Calculated properties

## InCuGeS3 (Ama2, orthorhombic)
PBEsol results
directional harmonic mean hole mass ⟨1/mh*⟩⁻¹: 0.825 m₀

## SiN2 (Pa-3, cubic), +1.2% [001] uniaxial strain
GFN1-xTB (tight binding) results
remark: doubtful
directional harmonic mean hole mass ⟨1/mh*⟩⁻¹: 1.210 m₀

## ordered Zn0.375Hg0.625S (Pm, monoclinic)
mBJ results
directional harmonic mean hole mass ⟨1/mh*⟩⁻¹: 0.491 m₀

## LiLaTi2O6 (R3)
r2SCAN+rVV10 results
directional harmonic mean hole mass ⟨1/mh*⟩⁻¹: 2.896 m₀

## corundum-type Mg4Ta2O9 (P-3c1), at 3 GPa
r2SCAN results
remark: doubtful
directional harmonic mean hole mass ⟨1/mh*⟩⁻¹: 1.305 m₀

## FrRb2VTe4 (I-42m, tetragonal), lattice fixed to that of FrRb2TaTe4
PBEsol results
directional harmonic mean hole mass ⟨1/mh*⟩⁻¹: 0.751 m₀

## scandium oxyiodide (ScOI) (C2/m, monoclinic), under biaxial strain of -3% in the (100) plane, other dimensions fixed
rVV10 results
directional harmonic mean hole mass ⟨1/mh*⟩⁻¹: 0.658 m₀
mean in-plane normal stress in the tension-positive convention: -5.419 GPa

## lithium tantalate (LiTaO3) (Cmmm, orthorhombic)
PBEsol results
directional harmonic mean hole mass ⟨1/mh*⟩⁻¹: 2.059 m₀

## gallium(III) sulfide (Ga2S3) (Cm, monoclinic)
rVV10 results
remark: doubtful
directional harmonic mean hole mass ⟨1/mh*⟩⁻¹: 1.094 m₀

## Rb5RhSeO2 (P4/mmm, tetragonal)
BEEF-vdW results
remark: doubtful
directional harmonic mean hole mass ⟨1/mh*⟩⁻¹: 4.095 m₀

## Sr4Bi2S (I4/mmm, tetragonal)
TM results
directional harmonic mean hole mass ⟨1/mh*⟩⁻¹: 0.186 m₀

## Sr5PbSe6 (P-31m)
PBEsol results
directional harmonic mean hole mass ⟨1/mh*⟩⁻¹: 0.547 m₀
arithmetic mean of the Voigt and Reuss shear moduli: 25.65 GPa
Young's modulus (Voigt–Reuss–Hill average): 64.78 GPa
elastic stiffness c11: 71.89 GPa
elastic stiffness c12: 33.13 GPa

## C5H7Br2N5 (Pnma, orthorhombic), lattice fixed to that of C5H7Cl2N5
rVV10 results
directional harmonic mean hole mass ⟨1/mh*⟩⁻¹: 1.717 m₀

## Cd5S3Se2 (Cm)
PBEsol results
directional harmonic mean hole mass ⟨1/mh*⟩⁻¹: 0.226 m₀

## Pb2Ti4O9F2 (C2/m, monoclinic), ε_biax = +1% in the (010) plane
GLLB-SC results
directional harmonic mean hole mass ⟨1/mh*⟩⁻¹: 2.450 m₀

## Pb3Cd2S5 (I4/mmm, tetragonal), under biaxial strain of +1.5% in the (100) plane, other dimensions fixed
PBEsol results
directional harmonic mean hole mass ⟨1/mh*⟩⁻¹: 0.236 m₀
elastic strain energy: 4.801 meV per atom
mean in-plane normal stress in the tension-positive convention: 2.104 GPa

## Mg3ZnCd2S4Se2 (P1)
r2SCAN-L results
directional harmonic mean hole mass ⟨1/mh*⟩⁻¹: 0.600 m₀

## C12H8AgN5O3 (C2, monoclinic)
SOGGA11 results
directional harmonic mean hole mass ⟨1/mh*⟩⁻¹: 4.965 m₀

## GeSb4S7 (P-3m1, trigonal)
rev-vdW-DF2 results
directional harmonic mean hole mass ⟨1/mh*⟩⁻¹: 0.357 m₀

## CH7N7O4 (Pc, monoclinic)
HISS results
remark: doubtful
directional harmonic mean hole mass ⟨1/mh*⟩⁻¹: 5.218 m₀

## LiMgAsO4 (I-4, tetragonal)
PBEsol results
remark: doubtful
directional harmonic mean hole mass ⟨1/mh*⟩⁻¹: 4.222 m₀

## LiZrIrSi (F-43m, cubic)
r2SCAN-L results
directional harmonic mean hole mass ⟨1/mh*⟩⁻¹: 0.703 m₀

## Mg2Cd5STe6 (Cm, monoclinic), -2% [010] uniaxial strain
r2SCAN results
directional harmonic mean hole mass ⟨1/mh*⟩⁻¹: 0.433 m₀
elastic strain energy: 1.854 meV per atom
uniaxial normal stress (compression negative): -0.842 GPa

## Sb2Si3S9 (P63/m, hexagonal)
rev-vdW-DF2 results
directional harmonic mean hole mass ⟨1/mh*⟩⁻¹: 2.252 m₀

## K2CdTiO4 (I-4, tetragonal), +3.38% shear deformation between [001] and [110]
PBEsol results
remark: doubtful
directional harmonic mean hole mass ⟨1/mh*⟩⁻¹: 5.204 m₀

## BaNaBiTe3 (P21/m, monoclinic)
PBEsol results
remark: doubtful: the gap is so narrow that the bands may be inverted
directional harmonic mean hole mass ⟨1/mh*⟩⁻¹: 0.239 m₀

## ordered W0.5Mo0.5S0.5Se1.5 (P21/m, monoclinic)
rev-vdW-DF2 results
directional harmonic mean hole mass ⟨1/mh*⟩⁻¹: 0.941 m₀

## SrPdSb2O6 (R3)
vdW-DF2 results
remark: doubtful
directional harmonic mean hole mass ⟨1/mh*⟩⁻¹: 5.724 m₀

## Cs2LuScS4 (R-3m, rhombohedral)
r2SCAN results
directional harmonic mean hole mass ⟨1/mh*⟩⁻¹: 0.575 m₀
arithmetic mean of the Voigt and Reuss shear moduli: 30.43 GPa
Young's modulus (Voigt–Reuss–Hill average): 75.57 GPa
elastic stiffness c11: 91.17 GPa
elastic stiffness c12: 25.61 GPa

## MgBi2O4 (C2/m, monoclinic)
r2SCAN+rVV10 results
directional harmonic mean hole mass ⟨1/mh*⟩⁻¹: 0.909 m₀

## GaAlSTeSe (P1), -1.5% biaxial strain in the (100) plane, other dimensions held
rSCAN results
directional harmonic mean hole mass ⟨1/mh*⟩⁻¹: 0.583 m₀
elastic strain energy: 3.744 meV per atom
mean in-plane normal stress in the tension-positive convention: -1.366 GPa

## 36H-silicon carbide (P3m1, trigonal), +2.25% shear deformation between [0001] and [11-20]
PBEsol results
remark: doubtful: the result may have an error that comes from the set-up or the analysis
directional harmonic mean hole mass ⟨1/mh*⟩⁻¹: 1.149 m₀
experiment: unstrained SiC (4H, P63mc): hole mass 1 m_e (density-of-states)